Simulation summary

| crystal | symmetry | theory | remark | mixing energy relative to CdO and MgO in the Fm3̄m structure [meV atom⁻¹] |
|---|---|---|---|---|
| ordered Mg₀.₅Cd₀.₅O | P4/mmm | r²SCAN | doubtful: it includes the strain energy of another functional's geometry | 166.5 |